MACE-MPA-0 (machine-learned potential) gives Ba3Al2TiO8 (Cm) (+0.5% biaxial strain parallel to (001)) an energy relative to the unstrained structure of 0.280 meV atom⁻¹ and a mean in-plane normal stress in the tension-positive convention of 0.570 GPa.

HSE06 hybrid DFT gives Sb3As (R-3m) (+1.5% biaxial strain parallel to (0001)) a calculated energy band gap of 0.00 eV.

PET-OMat-S (machine-learned potential) predicts that Ta2NbP3 (P-62m) has a volume of 18.0 Å³/atom.

DFT (PBE) predicts that ordered Hf0.5Zr0.5O2 (P-4m2) (ε_[110] = -1.6%, uniaxial) (remark: without LO-TO splitting) has a maximum zone-center phonon frequency (no LO-TO splitting) of 654 cm^-1.

vdW-DF-C09 predicts that FeNiB2 (I-4m2) has a N(E) within ~0.2 eV of EF of 0.632 states/eV per atom, a spin polarization near EF of -45.20 % and a max. atomic spin moment ms of 1.093 μ_B.

DFT-LDA predicts that GeBi4Te7 (P-3m1) (at 2 GPa) has a volume of 30.3 Å³/atom.

r2SCAN meta-GGA gives warwickite Fe2BO4 (Pnma) a calculated Eg sampled on the k-grid (possibly larger than the full-zone gap, set to 0 when less than 0.1 eV) of 0.00 eV.

DFT (PBE) gives PbSi9 (R3m) a lattice constant a of 3.951 Å, a lattice parameter c of 49.02 Å, a crystallographic density Dx of 3.457 g/cc, an average distance from each atom to its closest neighbor of 2.390 Å, a smallest first-neighbour distance of silicon of 2.345 Å and a longest Si–neighbour distance in the first coordination sphere of 2.688 Å.

DFT (PBE) gives HfV2O6 (C222) (-3% biaxial strain parallel to (100)) a net magnetic moment μ of 0.22 μB per atom.

DFT (PBEsol) predicts that Ga2AlP3 (Cc) (ε_[001] = +2.25%, uniaxial) has a lattice constant a of 6.685 Å, a unit-cell parameter b of 11.48 Å, a lattice parameter c of 6.823 Å, a crystallographic density Dx of 3.509 g/cc, an average distance from each atom to its closest neighbor of 2.360 Å and a smallest first-neighbour distance of phosphorus of 2.359 Å.

rSCAN gives a sheet of InSbS3 (remark: doubtful) an ionization potential (IP) of 6.57 eV.

DFT-LDA predicts that ordered Zr0.25Ti0.75O2 (Cmmm) (remark: doubtful) has a minimum optical phonon frequency ω_min at the Γ point (imaginary modes negative) of -62.93 cm^-1.